4H-SiC (space group P63mc), P on C's site next to interstitial C, on the hexagonal site of C, net spin 1 μB at charge 0 and 0 μB at charge -1
functional: r²SCAN
offset ΔQ of the potential energy curve minima for charge states 0 and -1: 0.87 amu^½ Å
maximum ionic displacement between the 0 and -1 charge states: 0.10 angstrom

HfO$_{4}$Zr (space group Pc), interstitial hydrogen paired with a missing oxygen atom, at an O site coordinated by 2 Hf and 1 Zr (mean distance 2.11 Å), magnetic moment 1 μB in charge state +2 and 0 μB in charge state +1, metastable configuration in charge state +1
functional: r²SCAN
remark: one charge is never the lowest (negative U); the pair isn't bound at some charges; such values missed their lab check
relaxation energy in charge state +2, from the equilibrium geometry of charge state +1: 0.87 eV
dimensionless Huang–Rhys coupling constant S for the defect relaxing in charge state +2 from its charge +1 geometry: 26
energy of the effective phonon mode at charge +2, 1D configuration coordinate for the +2/+1 transition: 25 meV
relaxation energy in charge state +1, from the equilibrium geometry of charge state +2: 0.77 eV
dimensionless Huang–Rhys coupling constant S for the defect relaxing in charge state +1 from its charge +2 geometry: 23
energy of the effective phonon mode at charge +1, 1D configuration coordinate for the +2/+1 transition: 24 meV

monoclinic HfO2 (space group P21/c), Pd on Hf's site, charge -3, spin 1/2, about C1 symmetry, nucleus: O with 2 Hf at 1.94 to 2.05 Å and 1 Pd at 2.09 Å, 2.09 Å from the atom with the most spin
functional: HSE
oxygen-17 hyperfine interaction tensor eigenvalue closest to zero: -39.2 MHz
¹⁷O HFC principal value A$_{ii}$ (second largest in magnitude): -39.5 MHz
¹⁷O HFC principal value A$_{ii}$ (greatest in magnitude): -59.3 MHz
core contribution to the ¹⁷O Fermi contact term: 4.46 MHz

clean 2×1-reconstructed diamond(001), neutral N atom on C's site, 1.01 nm² supercell
functional: rev-vdW-DF2//r2SCAN+rVV10
remark: r2SCAN+rVV10 missed its lab check; a carrier lies partly on the slab's underside; includes a rearrangement of the surface; its electronic state is in doubt; the reference's carrier lies at the surface, so it depends on that one's depth
segregation energy from the ninth to the top atomic layer, negative if favourable: -3.36 eV
energy change on moving the atom from the ninth to the second layer: -1.15 eV
ΔE(9→3) between dimer rows, negative when favorable: -0.50 eV
layer-9-to-layer-4 segregation energy, inter-row position, negative values favour segregation: -0.51 eV
energy change on moving the atom from the ninth to the fourth layer, beneath a dimer row: -0.97 eV
sixth-layer segregation energy, referenced to the ninth layer, negative if favourable: -0.32 eV

C (space group Fd-3m), Ge on C's site next to interstitial C, charge +1, spin 1/2, about C1 symmetry, nucleus: C with 3 C at 1.30 to 1.44 Å, part of the defect and with the most spin
functional: HSE
¹³C isotropic hyperfine parameter a$_{iso}$: 109 MHz
b(¹³C) (where A∥ = a + 2b): 62.7 MHz
atomic spin population (Voronoi partitioning): 0.523 electrons
spin-up minus spin-down s occupation in the atom's PAW sphere: 0.026 electrons
p-projected spin magnetization within the atom's PAW sphere: 0.334 electrons

rutile GeO$_{2}$ (space group P4$_{2}$/mnm), mercury on the germanium site, charge -1, spin 1/2, about D2h symmetry, nucleus: Ge with 6 O at 1.83 to 1.94 Å, 2.93 Å from the atom with the most spin, mean of 2 alike
functional: DD-PBE0 on HSE06 geometries
⁷³Ge quadrupolar coupling constant: -30.6 MHz
atomic spin population (Voronoi partitioning): -0.002 electrons

Ni$_{3}$Si (space group Pm-3m), migration of the rhodium interstitial
functional: r²SCAN
Q$_{Bader}$(Rh), lowest-energy state: -0.47 e
Rh magnetic moment in the lowest-energy configuration: 0.07 μB
relaxation volume in the lowest-energy state: 22.8 Å^3
shortest Rh-Si distance in the lowest-energy state: 2.51 angstrom
shortest Rh-Ni distance in the lowest-energy state: 2.54 angstrom

H transfer to the surface (CH$_{3}$C(CH$_{3}$)CH$_{3}$* → CH$_{3}$C(CH$_{2}$)CH$_{3}$* + H*) on the Si-terminated (112) slab of tetragonal WSi$_{2}$ with a preadsorbed N layer of 7.2 atoms nm⁻², supercell area of 1.24 nm²
functional: harmonic transition-state theory on rev-vdW-DF2
remark: this method missed its lab check on clean surfaces' barriers; the surface itself rearranges
log₁₀ of the forward rate constant k$_{f}$ (s⁻¹) at 200 °C: -3.8
log₁₀ of the forward rate constant k$_{f}$ (s⁻¹) at 300 °C: -0.9
log₁₀ of the forward rate constant k$_{f}$ (s⁻¹) at 400 °C: 1.2
log10 of the reverse rate coefficient in s⁻¹ per surface site at 300 °C, for unit coverages of the reacting species: 2.0

clean rutile TiO$_{2}$(110) surface, Cl atom (in Cl3Si; bonded to Si; Cl-Si 2.05 Å; one of 2 alike) of the adsorbed product of the step Si2Cl6 → SiCl3* + SiCl3* (SiCl3 = trichlorosilyl), surface coverage 0.87 nm⁻²
functional: PBEsol ΔSCF on r2SCAN+rVV10 geometries
remark: its lab check passed, but had no case like this; the product may have lower forms
binding energy E$_{b}$ of the chlorine 2p3/2 level with respect to the vacuum level of the surface without adsorbates (calibrated to one measured line): 204.37 eV

intermediate of the gas-phase ligand exchange Ir(hfac)(CO)2 + AlCl3 → IrCl(CO)2 + Al(hfac)Cl2, singlet, with both the old and the new bonds; hfac: hexafluoroacetylacetonate
functional: PW6B95-D3(BJ)//ωB97X-D3(BJ)
remark: not checked against measurements
enthalpy change from the free reactants at 298 K: -97.7 kJ mol⁻¹

cubic Sc2O3 (space group Ia-3), vacancy of Sc, on the Sc site with 6 O neighbours at a mean 2.12 Å, net spin 0 μB at charge -1 and 1 μB at charge -2, in a metastable form at charge -2
functional: DD-r2SCAN
remark: one charge is never the lowest (negative U); a lower electronic state was found; one vibration describes it poorly; such values missed their lab check
dimensionless Huang–Rhys coupling constant S for the defect relaxing in charge state -1 from its charge -2 geometry: 26
energy of the effective phonon mode at charge -1, 1D configuration coordinate for the -1/-2 transition: 111 meV
dimensionless Huang–Rhys coupling constant S for the defect relaxing in charge state -2 from its charge -1 geometry: 91
energy of the effective phonon mode at charge -2, 1D configuration coordinate for the -1/-2 transition: 46 meV

reaction Cu(hfac)(cod)(g) + 11/6 [AlH(CH3)2]3(g) → CuAl2(s) + AlH2(hfac)(g) + 5/2 Al(CH3)3(g) + cod(g) + 7/2 CH4(g), cod: 1,5-cyclooctadiene, hfac: hexafluoroacetylacetonate
functional: ωB97M(2) with measured sublimation enthalpies and rev-vdW-DF2's formation energy of the solid
remark: the same calculation in ωB97M-V missed its lab check
reaction enthalpy at 298 K: -0.95 eV

zinc-blende phase of AlN in which zinc substitutes for 4.17% of the cations and oxygen for 4.17% of the anions, stress-free, Al$_{46}$Zn$_{2}$N$_{46}$O$_{2}$ SQS supercell, one configuration
functional: HSE06 on r2SCAN+rVV10 geometries
remark: this method missed its lab check
calculated band gap (counting any defect levels): 4.2 eV

GaP(110) clean surface, neutral N atom on P's site, 1.25 nm² supercell
functional: rev-vdW-DF2//r2SCAN+rVV10
remark: r2SCAN+rVV10 missed its lab check
E$_{seg}$ (layer 6 → top layer), negative if favorable: -0.13 eV
segregation energy from the sixth atomic layer to the second atomic layer, negative if favourable: -0.24 eV
ΔE$_{seg}$(L6→L3), negative for favourable segregation: 0.08 eV
fourth-layer segregation energy, referenced to the sixth layer, negative if favourable: -0.03 eV

atomic fluorine (one atom) on a freestanding monolayer h-BN nanosheet with a single N-site vacancy, at the saddle point for crossing the sheet, with one of the relaxed defect's two inequivalent sides defined as upper
functional: rev-vdW-DF2 on r2SCAN+rVV10 geometries
largest opposing on-site moment, absolute value inside the PAW augmentation sphere: 0.35 μB
max. local moment magnitude (PAW sphere): 0.35 μB

alpha-quartz O$_{2}$Si (space group P3$_{2}$21), zirconium on the silicon site paired with sulfur on the oxygen site, M$_{tot}$ = 1 μ_B at q = +1, M$_{tot}$ = 0 μ_B at q = 0
functional: HISS
remark: it has rearranged away from the named sites
offset ΔQ of the potential energy curve minima for charge states +1 and 0: 9.42 amu^½ Å
maximum ionic displacement between the +1 and 0 charge states: 0.81 angstrom

amorphous indium-gallium oxide (1:1 In:Ga), O atom (bonded to 2 In and 1 Ga; 3.42 Å from the defect) at an O vacancy (charge 0; the missing O was bonded to 3 Ga; nearest metals Ga at 1.4 Å, Ga at 1.9 Å, Ga at 2.3 Å, In at 3.4 Å and Ga at 3.7 Å)
functional: r²SCAN
remark: not checked against measurements; a learned potential made the glass; with the core hole its sign may differ
initial-state O 1s core-level binding energy shift relative to the O average in the defect-free film: 0.37 eV
initial-state O 1s core-level binding energy shift relative to the same atom in the defect-free structure: 0.02 eV

IrO$_{2}$ (space group P4$_{2}$/mnm), cleavage fracture on (101) planes, rutile structure, cleaved between atomic layers 0.99 Å apart, both surfaces O-terminated
functional: r²SCAN
decohesion stress at 0.15 Å opening without atomic relaxation: 33.7 GPa
decohesion stress at 0.3 Å opening without atomic relaxation: 45.6 GPa
decohesion stress at 0.38 Å opening without atomic relaxation: 46.8 GPa
decohesion stress at 0.45 Å opening without atomic relaxation: 45.9 GPa
decohesion stress at 0.6 Å opening without atomic relaxation: 40.7 GPa
decohesion stress at 0.8 Å opening without atomic relaxation: 31.1 GPa

clean Ir(111), Ti atom (bonded to 4 I, and to 4 Ir of the surface) of intact adsorbed TiI4, surface coverage 0.98 nm⁻²
functional: PBEsol ΔSCF on r2SCAN+rVV10 geometries
remark: its lab check passed, but had no case like this; partly dissociated, with a bond stretched by over 18%; its calibration, in a metal, may not carry over; at best metastable, as a reacted form is lower; less sure for a transition metal in a compound
E$_{B}$(Ti 2p3/2) (E$_{F}$ = 0, calibrated to one experimental line): 454.46 eV

reaction Ru(chd)(CO)3* → Ru(cyclo[CH2CHCHCHCHCH])(CO)3* + H* on Al-terminated RuAl(100) precovered with 1.2 chd per nm², 1.61 nm² cell, chd: 1,3-cyclohexadiene
functional: harmonic transition-state theory on r2SCAN+rVV10//rev-vdW-DF2
remark: the same calculation in rev-vdW-DF2 missed its lab check on clean surfaces' barriers; any barrier to entering the layer is left out; may be too fast, as any rise to the separated fragments isn't counted
log₁₀ of the reaction probability per gas-surface collision at 300 °C, without blocking by the layer: -5.6

reaction Co(iPr-amd)2(g) + Si2H6(g) → CoSi2(s) + 2 HiPr-amd(g) + 2 H2(g), HiPr-amd: N,N'-diisopropylacetamidine, iPr-amd: N,N'-diisopropylacetamidinate
functional: ωB97M(2) with measured sublimation enthalpies and rev-vdW-DF2's formation energy of the solid
remark: the same calculation in ωB97M-V missed its lab check
reaction enthalpy at 298 K: -2.93 eV

(001) SnF$_{4}$, reaction Sn* + 4 F* + 2 CH3CN(g) → Sn vacancy + SnF4(CH3CN)2(g) at a top Sn atom (originally bonded to 6 F), 1.65 nm² supercell
functional: RPBE//r2SCAN+rVV10
remark: not checked against measurements
energy change of the overall reaction per etched atom: 0.82 eV

SiH2CH3 adsorbed on Si-terminated PtSi(011) (axes b < a < c) precovered with 6.3 Cl per nm², 1.58 nm² cell
functional: rev-vdW-DF2
remark: the surface itself rearranges
smallest bond length between Si of the adsorbate and Pt of the surface: 2.47 angstrom
C-H bond length of the adsorbed species: 1.10 angstrom
C-Si bond length of the adsorbed species: 1.88 angstrom
Si-H bond length of the adsorbed species: 1.49 angstrom

C interstitial near the Al$_{2}$O$_{3}$/4H-SiC(0001) interface, 0.7 Å into the amorphous Al2O3 from interface 1, the Si face, (0001), of 4H-SiC against Al2O3, bonded to 1 C + 3 Si at charge +2, bonded to 4 Si at charge -2
functional: HSE
remark: one site in one model; a metastable level; includes a wider rearrangement of the stack; the defect moves or rebonds away from this site; its depth differs with its charge; this method missed its lab check; includes rebonding
vertical transition level for charge +1 to 0 above the VBM of 4H-SiC: 3.17 eV
energy gained by relaxing the defect in charge state 0 from the geometry of charge state +1: 2.08 eV
vertical transition level for charge 0 to +1 above the VBM of 4H-SiC: -0.21 eV
energy gained by relaxing the defect in charge state +1 from the geometry of charge state 0: 1.30 eV
total mass-weighted displacement, +1/0: 20.0 amu^½ Å

Pca2₁ HfO$_{2}$ with Si on 6.25% and Sn on 6.25% of the cation sites, σ = 0, Hf$_{28}$Si$_{2}$Sn$_{2}$O$_{64}$ SQS (one configuration), monodomain, direction 1 = longest axis, direction 3 = +P defined from the fluorite structure
functional: GGA-PBEsol
remark: not checked against measurements; the polar phase is strongly distorted
elastic constant C$_{11}$: 226 GPa
elastic constant C$_{22}$: 366 GPa
elastic constant C$_{33}$: 347 GPa
elastic constant C$_{23}$: 130 GPa
elastic constant C$_{13}$: 53 GPa
elastic constant C$_{12}$: 108 GPa

bare (110)-oriented RuO$_{2}$ surface, ordered monolayer of the thiol C4H10S (R-SH → RS* + H*, R = butyl, H* on a surface anion), surface density 2.55 molecules per nm², 1 in each cell
functional: rev-vdW-DF2
remark: this kind of calculation missed its lab check; r2SCAN+rVV10's magnetism here may be an artefact; such tilts were far too large; without spin, though the layer may be magnetic
polar angle of the tail axis measured from the substrate normal: 69 degrees

antiferrodistortive O$_{3}$SrTi, palladium on the titanium site, charge -1, spin 1/2, about C1 symmetry, nucleus: Pd with 6 O at 1.99 to 2.13 Å, part of the defect and with the most spin
functional: PBEsol on HSE06 geometries
remark: some of the distortion may be the host's own
atomic spin population (Voronoi partitioning): 0.544 electrons

a free-standing (0001) film of 7 cation layers cut from α (corundum, R-3c) Al2O3, indexed on a 4.8 × 4.8 × 13.0 Å cell, 2×2 cell, bare, doped with 2 Ca for Al and 1 O vacancy per 78 Å² cell, dopants in the second cation layer
functional: r2SCAN+rVV10
remark: not checked against measurements
mean doping-induced bond-vector change in cation layer 1 from the dopant-side face: 0.73 angstrom
mean doping-induced bond-vector change in cation layer 2 from the dopant-side face: 0.55 angstrom
mean doping-induced bond-vector change in cation layer 3 from the dopant-side face: 0.20 angstrom
mean doping-induced bond-vector change in cation layer 4 from the dopant-side face: 0.04 angstrom
mean doping-induced bond-vector change in cation layer 5 from the dopant-side face: 0.01 angstrom
mean doping-induced bond-vector change in cation layer 6 from the dopant-side face: 0.00 angstrom

reaction MoH2Cp2* → MoHCp2* + H* on Si-terminated Mo5Si3(110)
functional: harmonic transition-state theory on r2SCAN+rVV10//rev-vdW-DF2
remark: the same calculation in rev-vdW-DF2 missed its lab check on barriers
log₁₀ of the forward rate constant k$_{f}$ (s⁻¹) at 200 °C: 11.6
log₁₀ of the forward rate constant k$_{f}$ (s⁻¹) at 300 °C: 12.0
log₁₀ of the forward rate constant k$_{f}$ (s⁻¹) at 400 °C: 12.3
log10 of the reverse rate coefficient in s⁻¹ per surface site at 300 °C, for unit coverages of the reacting species: 4.1
log10 of the probability of reaction per surface impingement from the gas at 300 °C: 0.0

glassy In$_{2}$O$_{3}$, O atom (bonded to 3 In; 2.72 Å from the defect) at interstitial H (charge -1; as H on metal; nearest metals In at 1.9 Å, In at 2.0 Å, In at 2.8 Å, In at 3.3 Å and In at 3.6 Å)
functional: HSE06 on r2SCAN geometries
remark: such values missed their lab check; a learned potential made the glass; usually not the lowest form at this charge
C_Q(¹⁷O): 5.62 MHz

clean Cu(111), C atom (in C11H10Co2O5; bonded to 2 C and 2 Co) of the adsorbed product of the step CCTBA → CO* + C11H10Co2O5* (CCTBA dissociates at its Co-C bond), surface coverage 1.14 nm⁻²
functional: PBEsol ΔSCF on r2SCAN+rVV10 geometries
remark: not checked against measurements; the product may have lower forms
core-level C 1s binding-energy shift (relative to C bonded to 2 C and 2 Co in gaseous CCTBA, after adding the adsorbate-free surface's work function): -1.51 eV

hydroxylated monoclinic ZrO$_{2}$(-111) with terminal OH at 2.3, bridging OH at 2.3 and H$_{2}$O at 2.3 per nm², etch step *Zr + *OH + HCl(g) + H2O(g) → *Zr-Cl + H2O(g) + H2O(g) (HCl turning OH into H2O, with H2O as the proton's relay), cell area 1.33 nm²
functional: r2SCAN+rVV10
remark: not checked against measurements; no saddle was found; the barrier from the intact adsorbed state is unknown
E$_{a}$ from the start of the path: 0.00 eV
maximum energy increase from any state to any later state along the reaction path, counting desorption: 1.65 eV